Calculated properties

[BLYP+D3(BJ)] InGaP2 (Pmc2_1), (110) surface, t_film = 10.3 Å: ionization energy = 4.8 eV
[HISS+SOC] ZrO2 (zirconium dioxide) (C2/m), (001) surface, t_film = 13.0 Å: ionization energy = 9.8 eV
[HSE06] MgCd2Zn2Se5 (R3m), (11-20) surface, t_film = 8.3 Å: ionization energy = 6.4 eV
[r2SCAN] Ge2Bi2Se5, freestanding sheet: ionization energy = 5.6 eV
[PBEsol] BaPdS2 (Cmcm), (110) surface, t_film = 5.7 Å: ionization energy = 3.4 eV
[r2SCAN] Li2BaSrBi2 (P-3m1), (11-20) surface, t_film = 4.9 Å: ionization energy = 3.2 eV
[PBEsol] HgZn2Se2Te (P3m1), (11-20) surface, t_film = 6.3 Å: ionization energy = 5.4 eV
[HSEsol] CsNaPo (P4/nmm), (100) surface, 13.4 Å film: ionization energy = 4.1 eV
[r2SCAN] Al5P2As2Sb (R3m), (11-20) surface, t_film = 6.0 Å: ionization energy = 5.3 eV
[HSE06] YAgSe2 (P-42_1m), (100) surface, t_film = 6.6 Å: ionization energy = 6.9 eV
[r2SCAN] zircon-type LuVO4 (I41/amd), (100) surface, 10.5 Å film: ionization energy = 7.7 eV
[HSE06] Rb2NaMnF6, thin (100)-oriented layer, roughly 12 angstroms thick: ionization energy = 7.1 eV
[r2SCAN+rVV10] Cs2NiBr5 (I4mm), (100) surface, t_film = 7.5 Å: ionization energy = 6.3 eV
[r2SCAN] YHOSe (P2_1/m), (110) surface, t_film = 12.5 Å: ionization energy = 3.9 eV
[r2SCAN] InAl4AsSb4 (R3m), (11-20) surface, t_film = 6.5 Å: ionization energy = 5.2 eV
[MS2] SrSiAs2 (I-42d), (110) surface, t_film = 12.6 Å: ionization energy = 4.2 eV
[HISS] K2HgGeSe4 (I-42m), (100) surface, t_film = 7.9 Å: ionization energy = 6.4 eV
[r2SCAN] Cd2OS (Cm), (010) surface, 9.7 Å film: ionization energy = 5.9 eV
[TASK] BaMgAsH (P3m1), (11-20) surface, 6.8 Å film: ionization energy = 4.0 eV
[r2SCAN] GeP (germanium phosphide) (R-3m), freestanding sheet, 2L: ionization energy = 5.4 eV
[TASK] Cs2NH5 (Cm), (010) surface, t_film = 8.8 Å: ionization energy = 3.2 eV
[OFR2] Ga3Al2P2Sb3 (Cm), (010) surface, t_film = 8.3 Å: ionization energy = 5.0 eV
[r2SCAN+D3(BJ)] BSe (boron monoselenide) (R3m), freestanding sheet, 2L (remark: doubtful: the cell may not be fully relaxed): ionization energy = 5.5 eV
[TM] Ag2CdSiS3Te (Cm), (010) surface, t_film = 11.8 Å: ionization energy = 5.7 eV
[HISS+SOC] AgGaTe2 (silver gallium telluride) (R3m), (11-20) surface, t_film = 11.1 Å: ionization energy = 5.4 eV
[rMS-RPBEl] SrZrPI (R3m), (11-20) surface, 4.0 Å film: ionization energy = 2.4 eV
[PBEsol] SiC (Cm), (010) surface, 5.9 Å film: ionization energy = 4.9 eV; vs lab value: SiC (cubic, F-43m): ionisation energy 7 eV (photoemission threshold)
[r2SCAN] SrZnO2 (strontium zinc oxide) (P3_121), (10-10) surface, t_film = 11.4 Å: ionization energy = 4.5 eV
[r2SCAN+SOC] Ag3Te (P6_3/mmc), (10-10) surface, t_film = 10.7 Å: ionization energy = 4.6 eV
[LDA] YAuO2 (P6_3/mmc), (10-10) surface, t_film = 9.2 Å: ionization energy = 5.6 eV
[PBEsol] YAgOSe (R-3m), (11-20) surface, 5.9 Å film (remark: doubtful: the cells may differ in a second way, such as a distortion that only some of them made, so their differences needn't come from the stated change): ionization energy = 4.7 eV
[r2SCAN] CrAlF6 (R-3), (11-20) surface, t_film = 7.4 Å: ionization energy = 8.4 eV